When a C atom (bonded to 3 H and Ga, and to Mo of the surface; one of 3 alike) of intact adsorbed GaMe3 on clean Mo(110) surface (surface concentration Γ = 0.89 nm⁻²) is calculated with r2SCAN ΔSCF on r2SCAN+rVV10 geometries (remark: not checked against measurements; at best metastable, as a reacted form is lower), the E$_{B}$(C 1s) + Φ(adsorbate-free surface) − E$_{B}$(C 1s, C bonded to 3 H and Ga in gas-phase GaMe3) is -1.38 eV, the initial-state part of the C 1s shift (relative to C bonded to 3 H and Ga in gaseous GaMe3, after adding the adsorbate-free surface's work function) is 1.43 eV and the final-state (screening) part of the C 1s shift (relative to C bonded to 3 H and Ga in gaseous GaMe3, after adding the adsorbate-free surface's work function) is -2.81 eV. When a C atom (in C13H17HfO; bonded to H, 2 C and Hf; one of 6 alike) of reacted Hf(MeCp)2Me(OMe) (split into C13H17HfO (on Ru) and CH3 (on Ru)) on bare Ru(0001) (coverage 0.63 per nm²) is calculated with RPBE ΔSCF on r2SCAN+rVV10 geometries (remark: not checked against measurements; other products may be lower; a charge-transfer final state, so the main line may lie higher), the core-level C 1s binding-energy shift (relative to C bonded to H, 2 C and Hf in gaseous Hf(MeCp)2Me(OMe), 1.41, 1.42 and 2.49 Å from its heavy neighbours, after adding the adsorbate-free surface's work function) is -0.36 eV. When a C atom (in C4H10O2Si; bonded to 3 H and C; one of 2 alike) of the adsorbed product of the step O-H* + O-Si(OEt)3* → (O)2Si(OEt)2* + EtOH (earlier: Si(OEt)4 binds at O-H and loses OEt as EtOH) on non-crystalline SiO$_{2}$ carrying 4.1 OH per nm² of surface (surface concentration Γ = 0.69 nm⁻²) is calculated with PBEsol ΔSCF on r2SCAN+rVV10 geometries (remark: not checked against measurements; one small patch, and a learned potential made the glass; the surface is metastable, as it has a lower form; the product may have lower forms), the core-level C 1s binding-energy shift (relative to C bonded to 3 H and C in gaseous Si(OEt)4) is 0.07 eV. We ran HSE06 ΔSCF on r2SCAN+rVV10 geometries on a C atom (bonded to 2 C and F; one of 2 alike) of intact adsorbed hexafluorobutadiene on bare (0001) surface of α-Al$_{2}$O$_{3}$ (surface concentration Γ = 0.73 nm⁻²) (remark: not checked against measurements) and found that its core-level C 1s binding-energy shift (relative to C bonded to 2 C and F in gaseous C4F6) is -1.99 eV. When a C atom (bonded to 3 H and N; one of 8 alike) of intact adsorbed Ti(NMe2)4 on a-Si$_{3}$N$_{4}$ surface at coverages of 4.3 nm⁻² for NH$_{2}$ and 4.3 nm⁻² for NH (surface concentration Γ = 0.86 nm⁻²) is calculated with HSE06 ΔSCF on r2SCAN+rVV10 geometries (remark: not checked against measurements; one small patch, and a learned potential made the glass; the surface is metastable, as it has a lower form; partly dissociated, with a bond stretched by over 18%; a bond of the surface opens), the C 1s XPS chemical shift vs. C bonded to 3 H and N in gas-phase Ti[N(CH3)2]4 is -0.88 eV. When a C atom (in C2H6In; bonded to 3 H and In, and to Ti of the surface) of reacted InMe3 (split into C2H6In (on Si and Ti) and CH3 (on Si)) on bare, unpassivated (001) surface of the C54 polymorph of TiSi$_{2}$ (surface concentration Γ = 0.64 nm⁻²) is calculated with RPBE ΔSCF on r2SCAN+rVV10 geometries (remark: not checked against measurements; the thin slab distorts; the surface is metastable, as it has a lower form; other products may be lower), the ΔE$_{B}$(C 1s) relative to gas-phase TMIn (C bound to 3 H and In), with Φ of the adsorbate-free surface added to the adsorbate's E$_{B}$ is -1.71 eV. When a C atom (in C7H9Ru; bonded to 3 C and Ru) of the adsorbed product of the step O-H* + Ru(EtCp)(dmpd) → O-Ru(EtCp)* + Hdmpd (dmpd = 2,4-dimethylpentadienyl) on hydroxylated monoclinic HfO2(-111), with 2.3 terminal OH and 2.3 bridging OH per nm² (coverage 0.76 per nm²) is calculated with HSE06 ΔSCF on r2SCAN+rVV10 geometries (remark: not checked against measurements; the product may have lower forms), the core-level C 1s binding-energy shift (relative to C bonded to 3 C and Ru in gaseous Ru(EtCp)(dmpd), 1.42, 1.43, 1.50 and 2.23 Å from its heavy neighbours) is 0.08 eV. We ran HSE06 ΔSCF on r2SCAN+rVV10 geometries on a C atom (bonded to 3 H and Ga; C-Ga 1.95 Å) of intact adsorbed GaMe3 on bare amorphous InGaZnO4 (coverage 0.86 per nm²) (remark: not checked against measurements; one small patch, and a learned potential made the glass; at best metastable, as a reacted form is lower) and found that its C 1s BE shift relative to C coordinated to 3 H and one Ga in trimethylgallium (TMG) vapor is -0.50 eV. When a C atom (in C4H12N, which has no bond to the surface; bonded to 3 H and C) of reacted BuNH2 (turned into C4H12N (with H from the slab, with no bond to the surface)) on (111) surface of TiN with a full oxygen overlayer where the next nitrogen layer would lie and hydrogen on every third oxygen atom (surface concentration Γ = 1.08 nm⁻²) is calculated with r2SCAN ΔSCF on r2SCAN+rVV10 geometries (remark: not checked against measurements; an idealized termination; other products may be lower; the hole is probably overscreened in this small cell; a charge-transfer final state, so the main line may lie higher), the core-level C 1s binding-energy shift (relative to C bonded to 3 H and C in gaseous BuNH2, after adding the adsorbate-free surface's work function) is -0.75 eV and the final-state (screening) part of the C 1s shift (relative to C bonded to 3 H and C in gaseous BuNH2, after adding the adsorbate-free surface's work function) is -1.48 eV. We ran r2SCAN ΔSCF on r2SCAN+rVV10 geometries on a C atom (bonded to 3 H and N; one of 2 alike) of intact adsorbed SiMe3(NMe2) on bare MgO (100) substrate (surface concentration Γ = 0.71 nm⁻²) (remark: not checked against measurements) and found that its ΔE$_{B}$(C 1s) relative to C bound to one N and 3 H in gaseous (CH3)3SiN(CH3)2 is -0.56 eV, its initial-state C 1s binding-energy shift vs. C bound to 3 H and N in gas-phase (dimethylamino)trimethylsilane (DMATMS) is 0.52 eV and its final-state term of ΔE$_{B}$(C 1s) relative to C bonded to 3 H and N in gaseous (CH3)3SiN(CH3)2 is -1.08 eV. When a C atom (in C8H10O2Ru; bonded to 2 H, C and Ru; one of 2 alike) of the adsorbed product of the step Ru(dmbd)(CO)3 → Ru(dmbd)(CO)2* + CO* (dmbd = 2,3-dimethylbutadiene) on clean Co(0001) surface (surface concentration Γ = 1.19 nm⁻²) is calculated with r2SCAN ΔSCF on r2SCAN+rVV10 geometries (remark: not checked against measurements; the product may have lower forms), the core-level C 1s binding-energy shift (relative to C bonded to 2 H, C and Ru in gaseous Ru(dmbd)(CO)3, after adding the adsorbate-free surface's work function) is -1.39 eV, the initial-state part of the C 1s shift (relative to C bonded to 2 H, C and Ru in gaseous Ru(dmbd)(CO)3, after adding the adsorbate-free surface's work function) is 0.75 eV and the final-state (screening) part of the C 1s shift (relative to C bonded to 2 H, C and Ru in gaseous Ru(dmbd)(CO)3, after adding the adsorbate-free surface's work function) is -2.14 eV. We ran PBEsol ΔSCF on r2SCAN+rVV10 geometries on a C atom (bonded to H and 2 C; one of 4 alike) of intact adsorbed benzotriazole on p(2×2)-O/Ir(111) (0.25 ML, fcc hollow) (surface concentration Γ = 0.98 nm⁻²) (remark: not checked against measurements; a charge-transfer final state, so the main line may lie higher) and found that its core-level C 1s binding-energy shift (relative to C bonded to H and 2 C in gaseous benzotriazole, 1.38 and 1.40 Å from its heavy neighbours, after adding the adsorbate-free surface's work function) is -0.47 eV. We ran HSE06 ΔSCF on r2SCAN+rVV10 geometries on a C atom (in C2H3O2; bonded to 3 H and C) of reacted acetic acid (split into C2H3O2 (on Zr) and H (on O)) on hydroxyl-covered monoclinic ZrO$_{2}$($\bar{1}$11) with a bridging OH density of 4.5 × 10¹⁴ cm⁻² (surface concentration Γ = 0.75 nm⁻²) (remark: not checked against measurements; other products may be lower) and found that its C 1s binding energy minus that of C bonded to 3 H and C in gaseous AcOH is -1.47 eV. When a C atom (in C9H21O3Ti; bonded to H, O and 2 C; one of 3 alike) of the adsorbed product of the step O-H* + Ti(OiPr)4 → O-Ti(OiPr)3* + iPrOH on hydroxylated anatase TiO$_{2}$(001) surface (4.7 terminal OH/nm²) (surface concentration Γ = 0.78 nm⁻²) is calculated with PBEsol ΔSCF on r2SCAN+rVV10 geometries (remark: not checked against measurements; the real surface's full reconstruction is left out; the product may have lower forms), the core-level C 1s binding-energy shift (relative to C bonded to H, O and 2 C in gaseous Ti(OiPr)4) is -0.62 eV. When a C atom (bonded to 3 Si at 1.80 Å; 0.0 Å from the defect's centre; 0.8 Å into the 4H-SiC from the interface at the C face (000-1) of 4H-SiC) at a C dangling bond (backed by three Si) (charge -1; 0.8 Å into the 4H-SiC from the interface at the C face (000-1) of 4H-SiC) in a stack of SiO$_{2}$ on the {0001} faces of 4H-SiC (structural model 4) is calculated with r2SCAN ΔSCF on HSE06 geometries (remark: atoms' shifts narrowly missed their lab check; one small model of the interface), the change in the same atom's C 1s binding energy on introducing the defect is -2.39 eV. We ran PBEsol ΔSCF on r2SCAN+rVV10 geometries on a C atom (bonded to H and 2 C, and to Si of the surface) of intact adsorbed CoCp(CO)2 on clean Si(100)-p(2×2) with buckled dimers (surface concentration Γ = 0.85 nm⁻²) (remark: not checked against measurements; partly dissociated, with a bond stretched by over 18%) and found that its core-level C 1s binding-energy shift (relative to C bonded to H, 2 C and Co in gaseous CoCp(CO)2) is -1.53 eV. When a C atom (in CH3S; bonded to 3 H and S) of reacted MeSH (split into CH3S (on Si) and H (on Si)) on bare NiSi(010), in the setting Pnma, whose b is the shortest axis (coverage 0.89 per nm²) is calculated with RPBE ΔSCF on r2SCAN+rVV10 geometries (remark: not checked against measurements; the thin slab distorts; the surface is metastable, as it has a lower form; other products may be lower), the core-level C 1s binding-energy shift (relative to C bonded to 3 H and S in gaseous MeSH, after adding the adsorbate-free surface's work function) is -2.12 eV. When a C atom (in CH3O; bonded to 3 H and O, and to La of the surface) of reacted MeOH (split into CH3O (on La) and H (on La and O)) on bare (0001)-oriented slab of hexagonal La$_{2}$O$_{3}$ (surface concentration Γ = 0.83 nm⁻²) is calculated with r2SCAN ΔSCF on r2SCAN+rVV10 geometries (remark: not checked against measurements; other products may be lower; a little less sure, as it converged slowly), the shift in carbon 1s binding energy from that of C bonded to 3 H and O in methanol vapor is -1.72 eV and the final-state (screening) part of the C 1s shift (relative to C bonded to 3 H and O in gaseous MeOH) is -1.75 eV. When a C atom (in C3H9Si; bonded to 3 H and Si; C-Si 1.88 Å) of the adsorbed product of the step SiMe3(NMe2) → SiMe3* + NMe2* on bixbyite In$_{2}$O$_{3}$ exposing an adsorbate-free (111) plane (surface concentration Γ = 0.56 nm⁻²) is calculated with r2SCAN ΔSCF on r2SCAN+rVV10 geometries (remark: not checked against measurements; the product may have lower forms), the ΔE$_{B}$(C 1s) relative to C bound to one Si and 3 H in gaseous (CH3)3SiN(CH3)2 is -0.15 eV, the initial-state C 1s binding-energy shift vs. C bound to 3 H and Si in gas-phase (dimethylamino)trimethylsilane (DMATMS) is 0.94 eV and the final-state term of ΔE$_{B}$(C 1s) relative to C bonded to 3 H and Si in gaseous (CH3)3SiN(CH3)2 is -1.09 eV. We ran RPBE ΔSCF on r2SCAN+rVV10 geometries on a C atom (bonded to 3 H, and to 3 Cu of the surface) of intact adsorbed CH3 on clean Cu(111) surface (surface concentration Γ = 1.14 nm⁻²) (remark: not checked against measurements) and found that its ΔE$_{B}$(C 1s) relative to C bound to 4 H in CH$_{4}$(g), with the adsorbate-free work function φ added to the Fermi-referenced E$_{B}$ is -2.51 eV. When a C atom (in C9H24HfN3; bonded to 3 H and N; one of 3 alike) of the adsorbed product of the step O-H* + Hf(NEtMe)4 → O-Hf(NEtMe)3* + HNEtMe on OH-terminated β-Ga$_{2}$O$_{3}$(010) with 5.8 terminal and 5.8 bridging hydroxyls per nm² (surface concentration Γ = 0.73 nm⁻²) is calculated with r2SCAN ΔSCF on r2SCAN+rVV10 geometries (remark: not checked against measurements; the product may have lower forms), the XPS chemical shift of C 1s referenced to C bonded to 3 H and one N in TEMAHf vapor is -0.96 eV, the C 1s binding energy shift excluding final-state screening, with respect to C bonded to 3 H and N in gas-phase TEMAHf is -0.29 eV and the screening contribution to the C 1s binding energy shift with respect to C bound to 3 H and N in gaseous TEMAH is -0.67 eV. We ran RPBE ΔSCF on r2SCAN+rVV10 geometries on a C atom (bonded to 2 H and C, and to Ru of the surface) of intact adsorbed GaEt3 on bare RuAl (110) substrate (surface concentration Γ = 1.00 nm⁻²) (remark: not checked against measurements; partly dissociated, with a bond stretched by over 18%; at best metastable, as a reacted form is lower) and found that its core-level C 1s binding-energy shift (relative to C bonded to 2 H, C and Ga in gaseous GaEt3, after adding the adsorbate-free surface's work function) is -1.01 eV. We ran RPBE ΔSCF on r2SCAN+rVV10 geometries on a C atom (in C2H5Zn; bonded to 3 H and C) of reacted ZnEt2 (split into C2H5Zn (on Rh) and C2H5 (on Rh)) on bare Rh(111) (coverage 1.01 per nm²) (remark: not checked against measurements; other products may be lower; the hole is probably overscreened in this small cell; a charge-transfer final state, so the main line may lie higher) and found that its C 1s core-level shift vs. C bonded to 3 H and C in gaseous DEZ (adsorbate-free surface work function added) is -0.97 eV.